Calculated properties

When Mn impurity at the hcp Ru (11-22)[1-100] symmetric tilt GB (occupying Ru lattice sites, 4.23 solutes per nm²) is calculated with r2SCAN, the shortest Mn-Ru distance is 2.61 Å, the Bader charge of the Mn solute is 0.72 e, the expansion normal to the boundary, relative to the clean one is -0.01 Å and the magnetic moment of the Mn solute is 3.32 μB.
When manganese incorporated on the aluminum sublattice at the Σ5 (310) symmetric tilt grain boundary about [001] in CsCl-type RuAl (GB solute coverage = 3.55 atoms nm⁻²) is calculated with r2SCAN, the shortest Mn-Ru distance is 2.52 Å, the shortest Mn-Al distance is 2.53 Å, the shortest Mn-Mn distance is 2.98 Å, the Bader charge of the Mn solute is 0.48 e, the expansion normal to the boundary, relative to the clean one is -0.02 Å and the magnetic moment of the Mn solute is 3.63 μB.